Simulation summary

clean (0001) facet of Co, reaction Ru(tmm)(CO)3 → Ru(tmm)(CO)2* + CO* (Ru(tmm)(CO)3 = tricarbonyl(trimethylenemethane)ruthenium) at a full inhibitor layer of acetylacetone (enol) (bound by Hacac → C5H7O2* + ½ H2; 2.7 per nm²), 1.47 nm² supercell
functional: rev-vdW-DF2//r2SCAN+rVV10
remark: not checked against measurements; the inhibitors move aside, over an unknown barrier
energy change of reaction from isolated reactants to adsorbed products: -0.09 eV

surface reaction SiBrN(CH3)2(a) → SiN(CH3)2(a) + Br(a) on the Si termination of TiSi(210) (unit cell axes b < c < a)
functional: optB88-vdW//rev-vdW-DF2
remark: not checked against measurements
energy of reaction with all species adsorbed separately: -0.09 eV

the reaction RhCl(PF3)2* + B* → Rh(PF3)2* + BCl* on Rh(211)
functional: r2SCAN+rVV10//rev-vdW-DF2
remark: this method puts whole depositions too far uphill; a bond is so stretched that an adsorbate may be little more than its pieces; the slab's lower magnetic state isn't used
energy of reaction with all species adsorbed separately: 0.15 eV

dissociation of adsorbed CH3C(CH2)CH3 into adsorbed CH3C(CH)CH3 and H on Ru(0001)
functional: r2SCAN+rVV10//rev-vdW-DF2
remark: not checked against measurements
energy of reaction with all species adsorbed separately: -0.40 eV

surface reaction MoBr2* + H* ⟶ MoBr* + HBr* on the Mo(111) slab
functional: rev-vdW-DF2
remark: this method puts whole depositions too far uphill
energy of reaction with all species adsorbed separately: 2.35 eV

a-TiO2 with a surface OH coverage of 4.1 per nm², reaction [C6H6N]* + MoO2Cl2 → Cl* + [C6H6N]MoO2Cl at a full inhibitor layer of aniline (bound by aniline + OH* → C6H6N* + H2O; 2.7 per nm²), less one molecule per cell,, 1.46 nm² supercell
functional: rev-vdW-DF2//r2SCAN+rVV10
remark: not checked against measurements; one patch of a glass that a learned potential made; the separated products may be too high
ΔE_rxn (separated reactants → separated products): -0.29 eV

elementary step CoH(PF3)* + * → Co(PF3)* + H* on CoSi2(111) with Si termination
functional: r2SCAN+rVV10//rev-vdW-DF2
remark: this method puts whole depositions too far uphill
energy of reaction with all species adsorbed separately: -0.23 eV

the reaction Al(CH2CHCH2)Cl* → AlCl* + CH2CHCH2* on Al/Rh-terminated RhAl(110)
functional: rev-vdW-DF2
remark: this method puts whole depositions too far uphill
energy of reaction with all species adsorbed separately: -0.37 eV